Calculated properties

With DFT (r2SCAN), we obtain for MnCo3Pd in Imm2 (ε_biax = -3.6% in the (010) plane) a net moment of 1.78 μB per atom.
Calculations on tetragonal copper nitroprusside (FeCuC5N6O) (ε_biax = -0.8% in the (110) plane) with WC yield a net moment of 0.07 μB per atom.
With v2-sregTM, we obtain for BiVF6 in Fm-3m a net moment of 0.25 μB per atom.
Calculations on CrRhPd6 in P4/mmm (-3% biaxial strain in the (110) plane, other dimensions held) with DFT (PBEsol) yield a net moment of 0.00 μB per atom.
With DFT (PBEsol), we obtain for CaRh2O6 in P-31m a net moment of 0.22 μB per atom.
With DFT (PBEsol), we obtain for Co7Cu in Fm-3m a net moment of 1.38 μB per atom.
With HSE06+D3(BJ), we obtain for VTiNbS6 in Cm (uniaxially strained by -1.5% along [010]) a net moment of 0.22 μB per atom.
Calculations on V3SnO8 in P2 (+2.25% (100) biaxial strain, out-of-plane dimension fixed) with hybrid DFT (HSE06) yield a net moment of 0.25 μB per atom.
With hybrid DFT (HSE06), we obtain for MnN2Se2 in P-3m1 (ε_biax = +3% in the (0001) plane) a net moment of 0.60 μB per atom.
Calculations on V3GaO8 in Cm (↑↓↑↓ spin stacking of (010) planes) with hybrid DFT (HSE06) yield a net moment of 0.00 μB per atom.
With DFT (LDA), we obtain for ScMnGe in P4/nmm a net moment of 0.64 μB per atom.
Calculations on KU2Te6 in Immm with DFT (LDA) yield a net moment of 0.40 μB per atom.
Calculations on Rh6MnCuGa8 in I4/mmm with DFT (PBEsol) yield a net moment of 0.13 μB per atom.
With r²SCAN+rVV10, we obtain for TiMnTe4 in P-3m1 a net moment of 0.52 μB per atom.
With DFT (LDA), we obtain for FeRh2Te4 in P-1 a net moment of 0.00 μB per atom.
With DFT (PBEsol), we obtain for CoRu2PdGe4 in Pm a net moment of 0.04 μB per atom.